First-principles data

| Formula | Symmetry | Theory | Result |
|---|---|---|---|
| Cu₃Cs₄F₁₀ | No. 12 | r²SCAN+U | average atomic basin volume of cesium from Bader analysis 33.7 Å3; average atomic basin volume of copper from Bader analysis 8.9 Å3; average atomic basin volume of fluorine from Bader analysis 14.7 Å3 |
| TiCoBa₂O₆ | No. 12 | r²SCAN+U | average atomic basin volume of barium from Bader analysis 21.8 Å3; average atomic basin volume of cobalt from Bader analysis 7.0 Å3; average atomic basin volume of titanium from Bader analysis 6.8 Å3; average atomic basin volume of oxygen from Bader analysis 12.7 Å3 |
| Hf4Cu2In5 | P2/m | r²SCAN | average atomic basin volume of hafnium from Bader analysis 16.6 Å3; average atomic basin volume of copper from Bader analysis 16.6 Å3; average atomic basin volume of indium from Bader analysis 24.2 Å3 |
| PdNiLa₂As₂ | No. 187 | r²SCAN | average atomic basin volume of lanthanum from Bader analysis 21.5 Å3; average atomic basin volume of nickel from Bader analysis 17.2 Å3; average atomic basin volume of palladium from Bader analysis 21.0 Å3; average atomic basin volume of arsenic from Bader analysis 24.2 Å3 |
| AlNbZrC | No. 186 | r²SCAN | average atomic basin volume of zirconium from Bader analysis 14.1 Å3; average atomic basin volume of niobium from Bader analysis 15.2 Å3; average atomic basin volume of aluminum from Bader analysis 21.4 Å3; average atomic basin volume of carbon from Bader analysis 12.5 Å3 |
| ZrInCuTe₃ | No. 11 | r²SCAN+rVV10 | average atomic basin volume of copper from Bader analysis 15.1 Å3; average atomic basin volume of indium from Bader analysis 28.6 Å3; average atomic basin volume of zirconium from Bader analysis 15.0 Å3; average atomic basin volume of tellurium from Bader analysis 36.9 Å3 |
| SnCu₅ | No. 65 | r²SCAN | average atomic basin volume of copper from Bader analysis 12.3 Å3; average atomic basin volume of tin from Bader analysis 17.2 Å3 |
| SrBa₃Br₈ | No. 139 | r²SCAN+rVV10 | average atomic basin volume of barium from Bader analysis 27.4 Å3; average atomic basin volume of strontium from Bader analysis 20.2 Å3; average atomic basin volume of bromine from Bader analysis 39.6 Å3 |